Task: estimate the MACE-MPA-0 (machine-learned potential) result for Cd2HgZnS4 in I-42m, No. 121.
Answer: elastic constant C44 28.31 GPa, highest zone-centre vibration of the computed cell 276.0 cm⁻¹, Poisson's ratio (Hill average) 0.349, longitudinal speed of sound in a polycrystal 3.865 km/s, transverse speed of sound in a polycrystal 1.860 km/s and elastic Debye temperature 213.6 K

Task: estimate the SevenNet-0 (machine-learned potential) result for La3Ni7Cu2 in C2/m, No. 12.
Answer: elastic constant C44 24.20 GPa, Poisson's ratio (Hill average) 0.383, longitudinal speed of sound in a polycrystal 4.201 km/s, transverse speed of sound in a polycrystal 1.833 km/s and elastic Debye temperature 246.6 K

Task: estimate the MACE-MPA-0 (machine-learned potential) result for Ag2GaAlO4 in I-4 (remark: doubtful: the cell is unstable against strain in DFT).
Answer: elastic constant C44 18.48 GPa, Poisson's ratio (Hill average) 0.414, longitudinal speed of sound in a polycrystal 4.532 km/s, transverse speed of sound in a polycrystal 1.732 km/s and elastic Debye temperature 244.4 K

Q: What does PET-OMat-S (machine-learned potential) give for Fe2Ge in P-62m, No. 189?
A: The elastic constant C44 is 51.82 GPa, the Poisson's ratio (Hill average) is 0.394, the longitudinal speed of sound in a polycrystal is 4.407 km/s, the transverse speed of sound in a polycrystal is 1.841 km/s and the elastic Debye temperature is 266.2 K.

Q: What does PET-OMat-S (machine-learned potential) give for Co3Ag3Cu2 in R3m?
A: The elastic constant C44 is 28.82 GPa and the Poisson's ratio (Hill average) is 0.356.

Task: estimate the PET-OMAD-S (machine-learned potential) result for Rb2CdSnTe4 in I-42m, No. 121.
Answer: elastic constant C44 8.25 GPa, Poisson's ratio (Hill average) 0.238, longitudinal speed of sound in a polycrystal 2.308 km/s, transverse speed of sound in a polycrystal 1.354 km/s and elastic Debye temperature 136.4 K

Q: What does MACE-MPA-0 (machine-learned potential) give for Pt3Pd in P63/mmc, No. 194?
A: The elastic constant C44 is 27.44 GPa, the Poisson's ratio (Hill average) is 0.416, the longitudinal speed of sound in a polycrystal is 3.731 km/s, the transverse speed of sound in a polycrystal is 1.416 km/s and the elastic Debye temperature is 191.0 K.

Q: What does r²SCAN give for VPd3 in Pm-3m, No. 221 (remark: not the ground state)?
A: The elastic constant C44 is 116.9 GPa, the largest spin moment on one atom is 1.694 μB and the Poisson's ratio (Hill average) is 0.332.

Task: estimate the GGA-PBEsol result for Pb2Sn2S3Se in R-3m, No. 166.
Answer: elastic constant C44 51.38 GPa, Poisson's ratio (Hill average) 0.266, longitudinal speed of sound in a polycrystal 3.892 km/s, transverse speed of sound in a polycrystal 2.199 km/s and elastic Debye temperature 247.9 K

Q: What does PET-OMAD-S (machine-learned potential) give for Ba2Au6Ge3 in P-62m, No. 189?
A: The elastic constant C44 is 0.68 GPa and the Poisson's ratio (Hill average) is 0.439.

Q: What does MACE-MPA-0 (machine-learned potential) give for Li4NpO5 in I4/m?
A: The elastic constant C44 is 66.73 GPa, the Poisson's ratio (Hill average) is 0.225, the longitudinal speed of sound in a polycrystal is 5.217 km/s, the transverse speed of sound in a polycrystal is 3.106 km/s and the elastic Debye temperature is 471.5 K.

Task: estimate the GGA-PBEsol result for Mg2Pb2SnS5 in R-3m.
Answer: elastic constant C44 48.19 GPa, Poisson's ratio (Hill average) 0.278, longitudinal speed of sound in a polycrystal 4.449 km/s, transverse speed of sound in a polycrystal 2.469 km/s and elastic Debye temperature 292.3 K